When the dissociation of gaseous AsOBr⁺ into AsBr and O⁺ is calculated with ωB97M-V//ωB97X-D3(BJ) (remark: not checked against measurements), the D(0 K) is 8.43 eV.
We ran ωB97M-V//ωB97X-D3(BJ) on the gas-phase dissociation MoCl3Br⁻ → MoCl2Br + Cl⁻ (remark: not checked against measurements) and found that its D(0 K) is 2.69 eV.
We ran ωB97M-V//ωB97X-D3(BJ) on the gas-phase dissociation tBuCOOH⁺ → tBu⁺ + HOCO (parent molecule: pivalic acid) (remark: not checked against measurements) and found that its D(0 K) is 0.64 eV.
When the dissociation of SnClBr2⁻ into SnBr2 and Cl⁻ in the gas phase is calculated with ωB97M-V//ωB97X-D3(BJ) (remark: not checked against measurements), the D(0 K) is 2.41 eV.
When the gas-phase dissociation SnH2Me⁺ → SnH2⁺ (as loosely held pieces) + CH3 is calculated with ωB97M-V//ωB97X-D3(BJ) (remark: not checked against measurements), the D(0 K) is 2.38 eV.
When the gas-phase dissociation GeCl2(NMe3)⁻ (in loosely held pieces) → GeCl(NMe3) + Cl⁻ is calculated with ωB97M-V//ωB97X-D3(BJ) (remark: not checked against measurements), the D(0 K) is 1.11 eV.
We ran ωB97M-V//ωB97X-D3(BJ) on the gas-phase dissociation V(OMe)3⁺ → V(OMe)2 + OCH3⁺ (rearranged) (remark: not checked against measurements) and found that its D(0 K) is 3.76 eV.
We ran ωB97M-V//ωB97X-D3(BJ) on the gas-phase dissociation Hf(EtCp)(NMe2)2⁻ → Hf(NMe2)2 + EtCp⁻ (remark: not checked against measurements; more diffuse functions might bind the anion more) and found that its D(0 K) is 2.54 eV.
We ran ωB97M-V//ωB97X-D3(BJ) on the gas-phase dissociation ZrCl(OMe)⁻ → Zr(OMe) + Cl⁻ (remark: not checked against measurements) and found that its D(0 K) is 2.62 eV.
When the gas-phase dissociation TaMe⁻ → Ta⁻ + CH3 is calculated with ωB97M-V//ωB97X-D3(BJ) (remark: not checked against measurements; an atom's spin-orbit lowering may be too small), the D(0 K) is 3.18 eV.
When the reaction MoF5(OH)⁺(g) → MoF5⁺(g) + OH(g) is calculated with ωB97M-V//ωB97X-D3(BJ) (remark: not checked against measurements), the D(0 K) is 1.13 eV.
We ran ωB97M-V//ωB97X-D3(BJ) on the reaction GaH(AsH3)⁺(g) → GaH⁺(g) + AsH3(g) (remark: not checked against measurements) and found that its D(0 K) is 1.15 eV.
We ran ωB97M-V//ωB97X-D3(BJ) on the gas-phase dissociation GeCpCl3⁻ → GeCpCl2 + Cl⁻ (remark: not checked against measurements) and found that its D(0 K) is 1.82 eV.
When the gas-phase dissociation Si(SiCl3)Cl2⁺ → SiCl2 + SiCl3⁺ is calculated with ωB97M-V//ωB97X-D3(BJ) (remark: not checked against measurements), the D(0 K) is 1.72 eV.
When the gas-phase dissociation dmae⁺ (rearranged) → CH2NMe2⁺ + HCHO (parent molecule: 2-dimethylaminoethoxyl radical) is calculated with ωB97M-V//ωB97X-D3(BJ) (remark: not checked against measurements), the D(0 K) is 0.85 eV.
When rearranged AsH(CF3)⁺ → As(CF3) + H⁺ (gas phase) is calculated with ωB97M-V//ωB97X-D3(BJ) (remark: not checked against measurements), the D(0 K) is 7.63 eV.
When the gas-phase dissociation SiCl3(OtBu)⁺ → SiCl3 + OtBu⁺ (rearranged) is calculated with ωB97M-V//ωB97X-D3(BJ) (remark: not checked against measurements), the D(0 K) is 1.08 eV.
We ran ωB97M-V//ωB97X-D3(BJ) on the reaction W(PF3)3⁺(g) → W(PF3)2⁺(g) + PF3(g) (remark: not checked against measurements; far from the other functionals; a ground state's spin is unsure) and found that its D(0 K) is 1.76 eV.
When the gas-phase dissociation SnEt3⁺ → SnEt2 + C2H5⁺ is calculated with ωB97M-V//ωB97X-D3(BJ) (remark: not checked against measurements), the D(0 K) is 3.41 eV.
When the gas-phase dissociation GeCl3(NEtMe)⁻ → GeCl3 + NEtMe⁻ is calculated with ωB97M-V//ωB97X-D3(BJ) (remark: not checked against measurements), the D(0 K) is 3.85 eV.
We ran ωB97M-V//ωB97X-D3(BJ) on I atom loss from gas-phase GaClI⁻ to give GaCl⁻ (remark: not checked against measurements) and found that its D(0 K) is 3.77 eV.
When bond scission of PdO⁺ in vacuum leading to separated Pd⁺ and O is calculated with ωB97M-V//ωB97X-D3(BJ) (remark: not checked against measurements; includes a large, rough spin-orbit shift), the D(0 K) is 1.53 eV.
When the gas-phase dissociation TeCl(NEtMe)⁻ → Te(NEtMe)⁻ + Cl is calculated with ωB97M-V//ωB97X-D3(BJ) (remark: not checked against measurements), the D(0 K) is 2.60 eV.
We ran ωB97M-V//ωB97X-D3(BJ) on the gas-phase reaction CoS⁻ → Co⁻ + S (remark: not checked against measurements; a ground state's spin is unsure) and found that its D(0 K) is 4.27 eV.